Within GGA-PBEsol, CaCuNiGa$_{2}$ in I$\bar{4}$m2, No. 119 (remark: doubtful) is found to have a Drude plasma frequency for light polarized along c of 5.572 eV and an out-of-plane (c-axis) ρλ product of 11.69 10⁻¹⁶ Ω m².
Within GGA-PBEsol, tetragonal SrSi$_{2}$ (remark: doubtful) is found to have a Drude plasma frequency for light polarized along c of 2.843 eV.
BaZrCu in P4/nmm, No. 129 (lattice parameters set to BaZrPt values) was studied in r²SCAN (remark: doubtful), where its Drude plasma frequency for light polarized along c equals 2.032 eV.
Within r²SCAN, SrIrZnGa in R3m, No. 160 (remark: doubtful) is found to have a Drude plasma frequency for light polarized along c of 1.462 eV and an out-of-plane (c-axis) ρλ product of 89.91 10⁻¹⁶ Ω m².
YNb2Ge2 in I4/mmm was studied in r²SCAN (remark: doubtful), where its Drude plasma frequency for light polarized along c equals 2.364 eV.
Zr$_{2}$InSn in P4/mmm, No. 123 was studied in GGA-PBEsol (remark: doubtful), where its Drude plasma frequency for light polarized along c equals 3.760 eV.
Within GGA-PBEsol, AgZr$_{2}$Au$_{3}$ in P4/mmm, No. 123 (remark: doubtful) is found to have a Drude plasma frequency for light polarized along c of 4.581 eV.
Sc$_{3}$In$_{2}$Al in P4/mmm, No. 123 was studied in GGA-PBEsol (remark: doubtful), where its Drude plasma frequency for light polarized along c equals 3.077 eV.